{"compound": "ordered In0.5Ga0.5PN2O", "space_group": "P1", "method": "revPBE", "formation enthalpy [eV per atom]": -0.57}
{"compound": "Cs3KCl2I2", "space_group": "I4/mmm", "method": "PET-OMAD-S (machine-learned potential)", "formation enthalpy [eV per atom]": -1.77}
{"compound": "NbWS4", "space_group": "Cm", "system": "atomically thin sheet, 1L nanosheet", "method": "PET-OMat-S (machine-learned potential)", "remark": "doubtful: it includes the strain energy of another functional's geometry", "formation enthalpy [eV per atom]": -0.94}
{"compound": "CuTe2I", "space_group": "P21/c", "method": "GGA-PBEsol", "formation enthalpy [eV per atom]": -0.18}
{"compound": "Nb2AsP", "space_group": "Imm2", "method": "DFT-LDA", "remark": "doubtful: it includes the strain energy of another functional's geometry", "formation enthalpy [eV per atom]": -0.91}
{"compound": "CoCu2", "space_group": "I4/mmm", "method": "r2SCAN meta-GGA", "remark": "doubtful: it includes the strain energy of another functional's geometry", "formation enthalpy [eV per atom]": 0.12}
{"compound": "ZrTiTe4", "space_group": "P2/m", "system": "sheet, 1 layer", "method": "PBE+D3(BJ)", "formation enthalpy [eV per atom]": -0.62}
{"compound": "LaSbOSe2", "space_group": "P4/nmm", "method": "MACE-MPA-0 (machine-learned potential)", "formation enthalpy [eV per atom]": -1.76}
{"compound": "ordered InSe0.5S0.5", "space_group": "P63mc", "system": "atomically thin sheet, 1L nanosheet", "method": "r2SCAN+D3(BJ)", "remark": "doubtful: it includes the strain energy of another functional's geometry", "formation enthalpy [eV per atom]": -0.66}
{"compound": "Ti4NbN5", "space_group": "Immm", "method": "DFT-LDA", "remark": "doubtful: it includes the strain energy of another functional's geometry", "formation enthalpy [eV per atom]": -2.26}
{"compound": "PtCdSb3", "space_group": "I4mm", "method": "GGA-PBE", "remark": "doubtful: it includes the strain energy of another functional's geometry", "formation enthalpy [eV per atom]": 0.07}
{"compound": "SiGe2N4", "space_group": "P21/m", "method": "MACE-MPA-0 (machine-learned potential)", "formation enthalpy [eV per atom]": -0.46}